DFT results

gas-phase ion-pair dissociation e⁻ + SeOCl → SeO⁺ + Cl⁻ + e⁻ by r²SCAN-D4//ωB97X-D3(BJ) (remark: not checked against measurements) -> 0 K thermochemical threshold energy 9.01 eV
the gas-phase dissociative ionization e⁻ + PbH → Pb + H⁺ + 2 e⁻ by ωB97M-V//ωB97X-D3(BJ) (remark: not checked against measurements; an atom's spin-orbit lowering may be too small) -> 0 K thermochemical threshold energy 15.43 eV
the gas-phase ion-pair formation e⁻ + [LiI]2 → LiI⁺ + LiI⁻ + e⁻ by ωB97M-V//ωB97X-D3(BJ) (remark: not checked against measurements) -> 0 K thermochemical threshold energy 9.46 eV
gas-phase dissociative electron attachment e⁻ + Mo(NtBu)Cl2 → Mo(NtBu)Cl⁻ + Cl by PBE0-D3(BJ)//ωB97X-D3(BJ) (remark: not checked against measurements) -> 0 K thermochemical threshold energy 3.19 eV
gas-phase DI channel e⁻ + SnClBr₂ → 2e⁻ + SnBr₂⁺ + Cl by CCSD(T)//ωB97X-D3(BJ) (remark: not checked against measurements) -> 0 K thermochemical threshold energy 11.40 eV
Nb⁺ + O⁻ ion-pair channel in gas-phase electron–NbO collisions by r²SCAN-D4//ωB97X-D3(BJ) (remark: not checked against measurements; an atom's spin-orbit lowering may be too small) -> 0 K thermochemical threshold energy 13.11 eV
gas-phase ion-pair formation e⁻ + SiCpCl3 → SiCpCl2⁺ + Cl⁻ + e⁻ by B2GP-PLYP-D3(BJ)//ωB97X-D3(BJ) (remark: not checked against measurements) -> 0 K thermochemical threshold energy 7.63 eV
gas-phase dissociative ionization e⁻ + MoO2(acac) → MoO2⁺ + acac + 2 e⁻, acac: acetylacetonato by B2GP-PLYP-D3(BJ)//ωB97X-D3(BJ) (remark: not checked against measurements; spin-contaminated) -> 0 K thermochemical threshold energy 13.98 eV
gas-phase dissociative electron attachment e⁻ + SbMe2(NHMe) → SbMe(NHMe)⁻ + CH3 by r²SCAN-D4//ωB97X-D3(BJ) (remark: not checked against measurements) -> 0 K thermochemical threshold energy 1.44 eV
dissociation of an isolated AlF₂Br molecule into AlFBr and F⁻ upon capture of a free electron by ωB97M-V//ωB97X-D3(BJ) (remark: not checked against measurements) -> 0 K thermochemical threshold energy 3.26 eV
the gas-phase dissociative ionization e⁻ + MoH2F3 → MoHF3⁺ + H + 2 e⁻ by B2GP-PLYP-D3(BJ)//ωB97X-D3(BJ) (remark: not checked against measurements) -> 0 K thermochemical threshold energy 11.16 eV
gas-phase ion-pair formation e⁻ + P(tBu) → P⁻ + tBu⁺ + e⁻ by B2GP-PLYP-D3(BJ)//ωB97X-D3(BJ) (remark: not checked against measurements) -> 0 K thermochemical threshold energy 8.42 eV
the gas-phase dissociative electron attachment e⁻ + GaH(NEtMe) → GaH + NEtMe⁻ by CCSD(T)//ωB97X-D3(BJ) (remark: not checked against measurements) -> 0 K thermochemical threshold energy 1.04 eV
gas-phase dissociative ionization e⁻ + In(NHMe)3 → In(NHMe)2⁺ + NHMe + 2 e⁻ by ωB97M-V//ωB97X-D3(BJ) (remark: not checked against measurements) -> 0 K thermochemical threshold energy 9.12 eV
gas-phase electron-impact dissociative ionization IrCl₂Br + e⁻ → Cl⁺ + IrClBr + 2e⁻ by PBE0-D3(BJ)//ωB97X-D3(BJ) (remark: not checked against measurements) -> 0 K thermochemical threshold energy 15.60 eV
the gas-phase dissociative ionization e⁻ + Si(NCO)4 → Si(NCO)3⁺ + NCO + 2 e⁻ by r²SCAN-D4//ωB97X-D3(BJ) (remark: not checked against measurements) -> 0 K thermochemical threshold energy 12.47 eV